First-principles data

MnPd3Cu4 [Immm]
functional: DFT-r2SCAN
net magnetic moment μ: 0.00 μ_B/atom

CuGa3As2Te2 [P-4m2]
functional: HSE06+D3
net magnetic moment μ: 0.00 μ_B/atom

Ti4SnSb [I4mm]
functional: DFT-r2SCAN
net magnetic moment μ: 0.00 μ_B/atom

Ho4AsS3 [Pm-3m]
functional: DFT-r2SCAN
remark: 4f moments left out
net magnetic moment μ: 0.00 μ_B/atom

Rb2Te2 [Pbam]
functional: r²SCAN+rVV10
net magnetic moment μ: 0.00 μ_B/atom

Ti3Ni4As4 [Pm]
functional: DFT-r2SCAN
net magnetic moment μ: 0.00 μ_B/atom

CsCl-type RuGa
functional: DFT-r2SCAN
net magnetic moment μ: 0.00 μ_B/atom

Ga2TiO5 [Cmcm]
functional: DFT-r2SCAN
net magnetic moment μ: 0.00 μ_B/atom

AgNbF6 [R-3]
functional: r²SCAN+rVV10
net magnetic moment μ: 0.00 μ_B/atom

YSc2O4 [Cmcm]
functional: DFT-r2SCAN
net magnetic moment μ: 0.00 μ_B/atom

SrReO4 [P2_1/c]
functional: DFT-r2SCAN
net magnetic moment μ: 0.00 μ_B/atom

Ti3TaGe2C2 [P3m1]
functional: DFT-r2SCAN
net magnetic moment μ: 0.00 μ_B/atom

LiFeSi4O10 [P2/c]
functional: r²SCAN+U
remark: the magnetic order is undecided
net magnetic moment μ: 0.31 μ_B/atom

NbMo5 [Cmmm]
functional: DFT-r2SCAN
net magnetic moment μ: 0.00 μ_B/atom

Ru2VIn [P4/mmm]
functional: DFT-r2SCAN
net magnetic moment μ: 0.00 μ_B/atom

MnCoAl2 [P4/mmm]
functional: DFT-r2SCAN
net magnetic moment μ: 0.63 μ_B/atom

V2Ru3In [P4/mmm]
functional: DFT-r2SCAN
remark: the magnetic order is undecided
net magnetic moment μ: 0.12 μ_B/atom

Y3Rh4Ge13 [Pm-3n]
functional: DFT-r2SCAN
net magnetic moment μ: 0.00 μ_B/atom

OsO2 [P42/mnm]
functional: DFT-r2SCAN
net magnetic moment μ: 0.00 μ_B/atom

chalcopyrite BeSnAs2
functional: DFT-r2SCAN
net magnetic moment μ: 0.00 μ_B/atom

CoRu3 [P6_3/mmc]
functional: DFT-r2SCAN
net magnetic moment μ: 0.00 μ_B/atom

Cr3BO6 [Pnma]
functional: DFT-r2SCAN
remark: the magnetic order is undecided
net magnetic moment μ: 0.00 μ_B/atom

LiCdCl3 [P21/m]
functional: DFT-r2SCAN
net magnetic moment μ: 0.00 μ_B/atom

Ra2CuTeO6 [I4/mmm]
functional: DFT-HSE06
net magnetic moment μ: 0.00 μ_B/atom

PtSnSi [R-3m]
functional: DFT-PBEsol
net magnetic moment μ: 0.00 μ_B/atom

AcSb [Fm-3m]
functional: r²SCAN+rVV10
net magnetic moment μ: 0.00 μ_B/atom

Li6RhIn [Amm2]
functional: DFT-r2SCAN
net magnetic moment μ: 0.00 μ_B/atom

BaZnOSe [Cmcm]
functional: r²SCAN+rVV10
net magnetic moment μ: 0.00 μ_B/atom

ScCu2 [I4/mmm]
functional: DFT-r2SCAN
net magnetic moment μ: 0.00 μ_B/atom

V2Si2O7 [P-1]
functional: DFT-HSE06
net magnetic moment μ: 0.00 μ_B/atom

Ta4Fe4Si7 [I4/mmm]
functional: DFT-r2SCAN
net magnetic moment μ: 0.00 μ_B/atom

hexagonal YMnO3 [P6_3cm]
functional: DFT-r2SCAN
remark: the magnetic order is undecided
net magnetic moment μ: 0.27 μ_B/atom
experiment: YMnO3 (hexagonal, P63cm): saturation moment per atom = 0.04 μB (in a saturating field, average per Mn over oxygen-deficient strained film on Al2O3 with coexisting ferromagnetic and antiferromagnetic regions, SQUID magnetometry)